With DFT-r2SCAN, we obtain for monoclinic Ba2SrMoO6 in P2_1/c, monoclinic a shear modulus G of 37 GPa and a Young's modulus (Y) of 101 GPa.

Calculations on monoclinic PbFe2(AsO4)2(OH)2 in Cc, monoclinic with r2SCAN+U yield a shear modulus G of 46 GPa and a Young's modulus (Y) of 120 GPa.

Calculations on tetragonal LiSr8 in I4/mmm, tetragonal with DFT-r2SCAN yield a shear modulus G of 6 GPa and a Young's modulus (Y) of 16 GPa.

Calculations on cubic Y31RhAg32 in Im-3m, cubic with DFT (LDA) yield a shear modulus G of 26 GPa and a Young's modulus (Y) of 70 GPa.

Calculations on SrPdIn2 in Cmcm with r2SCAN+rVV10 yield a shear modulus G of 27 GPa and a Young's modulus (Y) of 71 GPa.

With DFT-r2SCAN, we obtain for orthorhombic La3BiTe2 in Cmmm, orthorhombic a shear modulus G of 29 GPa and a Young's modulus (Y) of 73 GPa.

Calculations on Ba5InIr4O18 in P1 with DFT-r2SCAN yield a shear modulus G of 25 GPa and a Young's modulus (Y) of 64 GPa.

Calculations on TaNb in Pm-3m with DFT-r2SCAN yield a shear modulus G of 50 GPa and a Young's modulus (Y) of 137 GPa.

With DFT-r2SCAN, we obtain for tetragonal Ga2AlSb3 in I-4m2, tetragonal a shear modulus G of 34 GPa and a Young's modulus (Y) of 84 GPa.

With r2SCAN+rVV10, we obtain for trigonal CaZn2F6 in P-31m, trigonal a shear modulus G of 32 GPa and a Young's modulus (Y) of 85 GPa.

With DFT-r2SCAN, we obtain for rhombohedral Pb3CdSe4 in R-3m, rhombohedral a shear modulus G of 23 GPa and a Young's modulus (Y) of 60 GPa.

Calculations on orthorhombic SrAg2GeTe4 in I222, orthorhombic with r2SCAN+rVV10 yield a shear modulus G of 13 GPa and a Young's modulus (Y) of 34 GPa.

Calculations on cubic neodymium hexaboride (NdB6) in Pm-3m, cubic with DFT-r2SCAN yield a shear modulus G of 119 GPa and a Young's modulus (Y) of 292 GPa.

Calculations on Sc5O2 in C2/c with DFT-r2SCAN yield a shear modulus G of 64 GPa and a Young's modulus (Y) of 160 GPa.

With r2SCAN+rVV10, we obtain for tetragonal KBaBiO4 in I4mm, tetragonal a shear modulus G of 43 GPa and a Young's modulus (Y) of 111 GPa.

Calculations on Sc2BiSe in P63/mmc with r2SCAN+rVV10 yield a shear modulus G of 48 GPa and a Young's modulus (Y) of 118 GPa.